[r2SCAN+rVV10] PbGe3O8 in Cmmm: calculated min. direct gap = 1.108 eV
[WC] Pb2ZrSnO6 in I4mm: electron band mass = 0.32 m_0
[MACE-MPA-0+D3(BJ) (machine-learned potential)] CaMgPI in R3m (remark: without LO-TO splitting): ω_max(Γ) = 290 1/cm
[RPBE] MnFe2O4 (Mn ferrite) in Fd-3m: magnetic moment per atom = 1.00 μB/atom; vs measured: saturation moment per atom = 0.714 μB (extrapolated to 0 K)
[PW91] murashkoite (iron monophosphide), shear strain of +1.12% between the [010] and [001] directions: calculated band-gap energy = 0.00 eV
[PBE] Pb2HfTiO6 in P4/mmm: mean atomic volume = 13.5 A^3/atom
[SevenNet-0 (machine-learned potential)] GaInAsSb in P3m1: mean atomic volume = 29.8 A^3/atom
[r2SCAN] ordered Mg0.25Zn0.75O in Pm, +0.75% equibiaxial strain in (010): a-axis lattice constant = 5.614 Å, unit-cell parameter b = 3.208 Å, cell parameter along the c axis = 10.78 Å, ρ_calc = 4.945 g/cm3, nearest-neighbor distance averaged over all atoms = 1.974 Å, shortest Mg nearest-neighbour distance = 1.961 Å